We ran r2SCAN on r2SCAN+rVV10 geometries on a surface Zn atom (bonded to 4 O; 1.3 Å below the adsorbate-free surface's top heavy atom; one of 4 alike) beside intact adsorbed SiF4 on hydroxylated wz-ZnO(0001) (5.6 μ-OH nm⁻²) (adsorbed at a surface density of 0.92 × 10¹⁴ per cm²) (remark: the slab has an unscreened polarization field; a bond of the surface opens) and found that its Bader charge of Zn (ground state) is 1.28 e, its Bader charge of Zn (with the core hole, counting its charge) is 1.86 e and its range of the initial-state Zn 2p3/2 shifts over the like atoms (highest less lowest) is 0.32 eV.
We ran r2SCAN on migration of the Zn interstitial in iridium(IV) oxide in P4<sub>2</sub>/mnm (remark: a structure wasn't relaxed in its final electronic state) and found that its Bader charge of Zn (at the transition state) is 1.29 e, its magnetic moment of Zn (at the transition state) is 0 μB, its relaxation volume (at the transition state) is 11.0 Å³, its shortest Zn-O distance (at the transition state) is 1.88 Å and its shortest Zn-Ir distance (at the transition state) is 2.41 Å.
When the Pb<sub>Zn</sub> defect in zincblende zinc monosulfide in F-43m (charge 0, atom: Zn with 4 S at 2.33 to 2.34 Å, 5.4 Å from the defect) is calculated with r2SCAN, the Bader charge of Zn (ground state) is 0.94 e and the change in the Bader charge of Zn (from the perfect crystal) is 0.00 e.